Relaxed structures from a DFT study of a free-standing (010) film of 6 cation layers cut from polar orthorhombic (Pca21) ZrO2; polar axis c, with 1 H2O taken up on each face per 27 Å² cell

They can include metastable forms, forms that only their symmetry keeps from distorting, and reference structures, such as a clean host or a free molecule. Many lattices were held, and may come from another functional. Learned potentials proposed many of the starting structures, and made any amorphous part.

A film (4 H, 26 O and 12 Zr atoms), relaxed in r2SCAN+rVV10:
42
Lattice="5.0847 0 0 0 5.2732 0 0 0 30.5" pbc="T T F"
H 0.723 2.186 7.037
H 4.435 4.771 6.989
O 0.129 1.595 7.507
O 4.862 4.22 7.657
O 2.617 1.18 7.795
Zr 1.215 0.176 8.778
Zr 3.801 2.443 8.822
O 2.512 3.985 9.613
O 5.038 3.741 10.05
O 5.012 1.182 10.067
O 2.488 1.309 10.324
Zr 1.259 2.759 11.246
Zr 3.778 5.069 11.201
O 3.048 3.361 12.196
O 0.548 4.615 12.237
O 3.101 0.696 12.949
O 0.503 1.937 12.91
Zr 1.241 0.158 13.929
Zr 3.771 2.465 13.926
O 5.058 3.857 14.906
O 2.511 4.039 14.91
O 5.056 1.239 15.299
O 2.513 1.417 15.304
Zr 1.239 2.81 16.281
Zr 3.782 5.111 16.283
O 3.1 3.321 17.266
O 0.566 4.59 17.259
O 3.109 0.683 17.988
O 0.535 1.948 18.024
Zr 1.185 0.201 19.003
Zr 3.793 2.478 18.978
O 2.529 3.996 19.939
O 5.067 3.99 19.969
O 2.441 1.446 20.231
O 5.005 1.272 20.521
Zr 1.276 2.891 21.323
Zr 3.583 5.127 21.388
O 4.618 3.542 22.448
O 2.067 4.333 22.394
O 2.84 1.576 22.654
H 3.951 2.875 22.747
H 2.538 1.256 23.511
